With r2SCAN, we obtain for monoclinic KNaCu₂S₂ (space group Cm, no. 8) (ordered Cm structure with 64% unlike-atom pairs) a ρ of 3.538 g/cc, a nearest-neighbor distance averaged over all atoms of 2.526 Å, an a of 7.876 Å, a lattice constant b of 17.79 Å, a lattice parameter c of 3.912 Å and an interaxial angle β in the conventional cell of 119.8 degrees.